Calculated properties

elementary step Rh(CH2CHCH2)(CO)2* → Rh(CH2CCH2)(CO)2* + H* on the I-precovered (7.6 per nm²) Si-terminated RhSi(011) surface of MnP type, axes b < a < c, in-plane cell area 1.58 nm² by harmonic transition-state theory on RPBE//rev-vdW-DF2 (remark: may be too fast, as any rise to the separated fragments isn't counted) -> log10 of the reactive sticking coefficient at 300 °C, neglecting site blocking by the layer -34.6
(CH3)3CNH2* → CH3C(CH2)(CH3)NH2* + H* on Mo(110) precovered with 10.7 O/nm², in-plane cell area 1.12 nm² by harmonic transition-state theory on rev-vdW-DF2 (remark: this method missed its lab check on clean surfaces' barriers; the layer has a lower arrangement that the search missed; the layer rearranges into a higher form than its reference, and a lower one may exist; any barrier to entering the layer is left out; may be too fast, as any rise to the separated fragments isn't counted) -> log10 of the reactive sticking coefficient at 300 °C, neglecting site blocking by the layer -1.1
elementary step SiH2Cl2* → SiH2Cl* + Cl* on the Si termination of tetragonal WSi2(112) at 18.5 nm⁻² W precoverage, in-plane cell area 1.24 nm² by harmonic transition-state theory on r2SCAN+rVV10//rev-vdW-DF2 (remark: the same calculation in rev-vdW-DF2 missed its lab check on clean surfaces' barriers; the layer is metastable; only an estimate, as no saddle converged; further bonds break past the saddle) -> log10 of the reactive sticking coefficient at 300 °C 0.0
reaction Si3H8* → SiH3SiHSiH3* + H* on Si-terminated C54-TiSi2(111) precovered with 3.9 (Cp) per nm², in-plane cell area 1.82 nm² by harmonic transition-state theory on RPBE//rev-vdW-DF2 (remark: the layer has a lower arrangement that the search missed; the surface itself rearranges; the layer rearranges into a higher form than its reference, and a lower one may exist; the barrier may be too low, as DFT didn't follow the whole path) -> log10 of the reactive sticking coefficient at 300 °C, neglecting site blocking by the layer -31.2
the reaction Rh(acac)(cod)* → Rh(CH3C(O)CHC(CH2)O)(cod)* + H* on Rh(111) precovered with 11.4 Al per nm², 1.57 nm² cell, acac: acetylacetonate, cod: 1,5-cyclooctadiene by harmonic transition-state theory on RPBE//rev-vdW-DF2 (remark: the layer has a lower arrangement that the search missed; the surface itself rearranges; the search may have missed a lower arrangement of the layer; may be too fast, as any rise to the separated fragments isn't counted) -> log10 of the reactive sticking coefficient at 300 °C -1.7
reaction Ru(C6H6)(chd)* → Ru(C6H6)* + chd* on Ru(0001) precovered with 7.5 CO per nm², 1.59 nm² cell, chd: 1,3-cyclohexadiene by harmonic transition-state theory on rev-vdW-DF2 (remark: this method missed its lab check on clean surfaces' barriers; the barrier may be too high, as the path starts above the reactants' lowest state; the path may rise further; any barrier to entering the layer is left out; only an estimate, as no saddle converged; may be too fast, as any rise to the separated fragments isn't counted) -> log10 of the reactive sticking coefficient at 300 °C, neglecting site blocking by the layer -6.4
the reaction Al(CH3)2Cl* → Al(CH3)Cl* + CH3* on Al-terminated Al3Ti(110) precovered with 8.6 Br per nm², 1.4 nm² cell by harmonic transition-state theory on rev-vdW-DF2 (remark: this method missed its lab check on clean surfaces' barriers; the layer has a lower arrangement that the search missed; counts from the reactant's rearranged layer; the top may be too high, as its layer is in a higher form than the reactant's; may include a further rebuilding of the surface; a lower path, on which other bonds change too, may exist; only an estimate, as no saddle converged; may be too fast, as any rise to the separated fragments isn't counted) -> log10 of the reactive sticking coefficient at 300 °C, neglecting site blocking by the layer -41.3
reaction Ta(CH3)3Cl2* → Ta(CH2)(CH3)2Cl2* + H* on Al-terminated Al3Ta(110) precovered with 5.0 C2H5 per nm², in-plane cell area 1.4 nm² by harmonic transition-state theory on RPBE//rev-vdW-DF2 (remark: the layer rearranges into a higher form than its reference, and a lower one may exist; a lower path may have been missed; may be too fast, as any rise to the separated fragments isn't counted) -> log10 of the reactive sticking coefficient at 300 °C, neglecting site blocking by the layer -37.4
reaction AlCl3* → AlCl2* + Cl* on Al-terminated θ-CuAl2(001) precovered with 3.8 (Cp) per nm², in-plane cell area 1.83 nm² by harmonic transition-state theory on optB88-vdW//rev-vdW-DF2 (remark: the same calculation in rev-vdW-DF2 missed its lab check on clean surfaces' barriers; the surface itself rearranges; the layer rearranges into a higher form than its reference, and a lower one may exist; the search may have missed a lower arrangement of the layer; any barrier to entering the layer is left out; only an estimate, as no saddle converged; may be too fast, as any rise to the separated fragments isn't counted) -> log10 of the reactive sticking coefficient at 300 °C, neglecting site blocking by the layer -6.1
reaction Si2H6* → 2 SiH3* on Ni/Si-terminated NiSi(010) (axes b < a < c) by harmonic transition-state theory on optB88-vdW//rev-vdW-DF2 (remark: the same calculation in rev-vdW-DF2 missed its lab check on barriers) -> log10 of the reactive sticking coefficient at 300 °C 0.0
MoO2Cl2* → MoOCl2* + O* on Mo-precovered, Si-terminated Mo3Si(110) (17.7 Mo/nm²), in-plane cell area 1.35 nm² by harmonic transition-state theory on r2SCAN+rVV10//rev-vdW-DF2 (remark: the same calculation in rev-vdW-DF2 missed its lab check on clean surfaces' barriers; the barrier may be far too high, as the path may not begin at the reactant's lowest pose; may be too fast, as any rise to the separated fragments isn't counted) -> log10 of the reactive sticking coefficient at 300 °C 0.0
the reaction Co(iPr-amd)2* → Co(CH3CH(CH3)NC(CH3)NC(CH3)CH3)(iPr-amd)* + H* on Co/Si-terminated CoSi(100) precovered with 1.9 N(CH3)2 per nm², 1.56 nm² cell, iPr-amd: N,N'-diisopropylacetamidinate by harmonic transition-state theory on RPBE//rev-vdW-DF2 (remark: the barrier may be far too high, as the path may not begin at the reactant's lowest pose; may be too fast, as any rise to the separated fragments isn't counted; may be bound too weakly, as this method favours another spin) -> log10 of the reactive sticking coefficient at 300 °C, neglecting site blocking by the layer -53.8
the reaction NiCl2* → NiCl* + Cl* on Al/Ni-terminated NiAl(110) precovered with 7.5 CH3 per nm², 0.94 nm² cell by harmonic transition-state theory on rev-vdW-DF2 (remark: this method missed its lab check on clean surfaces' barriers; the layer has a lower arrangement that the search missed; the saddle has no imaginary mode on a rigid slab; the layer rearranges into a higher form than its reference, and a lower one may exist; the barrier may be too low, as DFT didn't follow the whole path) -> log10 of the reactive sticking coefficient at 300 °C, neglecting site blocking by the layer 0.0
reaction IrCp(CO)2* → Ir(CO)2* + (Cp)* on Ir(211) precovered with 7.7 CO per nm², in-plane cell area 1.82 nm² by harmonic transition-state theory on rev-vdW-DF2 (remark: this method missed its lab check on clean surfaces' barriers; the saddle has no imaginary mode on a rigid slab; may be too fast, as any rise to the separated fragments isn't counted) -> log10 of the reactive sticking coefficient at 300 °C, neglecting site blocking by the layer 0.0
the reaction C2H2* → CHC* + H* on Ru/Si-terminated CsCl-type RuSi(110) precovered with 9.3 SiCl per nm², 0.97 nm² cell by harmonic transition-state theory on optB88-vdW//rev-vdW-DF2 (remark: the same calculation in rev-vdW-DF2 missed its lab check on clean surfaces' barriers; the layer has a lower arrangement that the search missed; the surface itself rearranges; the layer rearranges into a lower form than its reference) -> log10 of the reactive sticking coefficient at 300 °C, neglecting site blocking by the layer -6.1
SiH2N(CH3)2–H bond-breaking step SiH3N(CH3)2* → SiH2N(CH3)2* + H* on Si-terminated t-MoSi2(112) with 1.8 C6H6 nm⁻² preadsorbed, in-plane cell area 1.65 nm² by harmonic transition-state theory on RPBE//rev-vdW-DF2 (remark: the barrier may be too high, as the path starts above the reactants' lowest state; any barrier to entering the layer is left out; may be too fast, as any rise to the separated fragments isn't counted) -> log10 of the reactive sticking coefficient at 300 °C, neglecting site blocking by the layer -12.8
SiH2Cl2* → SiHCl2* + H* on I-precovered, Si-terminated TaSi2(10-12) (6.5 I/nm²), in-plane cell area 1.53 nm² by harmonic transition-state theory on optB88-vdW//rev-vdW-DF2 (remark: the same calculation in rev-vdW-DF2 missed its lab check on clean surfaces' barriers; the barrier may be too high, as the path starts above the reactants' lowest state; the layer rearranges into a higher form than its reference, and a lower one may exist; the search may have missed a lower arrangement of the layer) -> log10 of the reactive sticking coefficient at 300 °C, neglecting site blocking by the layer -24.8
IrCl(CO)3* → IrCl(CO)2* + CO* on H-precovered (7.8 nm⁻²) Al/Ir-terminated IrAl(110), in-plane cell area 1.02 nm² by harmonic transition-state theory on rev-vdW-DF2 (remark: this method missed its lab check on clean surfaces' barriers; the layer rearranges into a higher form than its reference, and a lower one may exist; may be too fast, as any rise to the separated fragments isn't counted; further bonds break past the saddle) -> log10 of the reactive sticking coefficient at 300 °C, neglecting site blocking by the layer 0.0
reaction Ru(chd)(CO)3* → Ru(CO)3* + chd* on Al-terminated RuAl(100) precovered with 14.9 Al per nm², 1.61 nm² cell, chd: 1,3-cyclohexadiene by harmonic transition-state theory on rev-vdW-DF2 (remark: this method missed its lab check on clean surfaces' barriers; the layer is metastable; DFT didn't follow the whole path; may be too fast, as any rise to the separated fragments isn't counted) -> log10 of the reactive sticking coefficient at 300 °C -1.8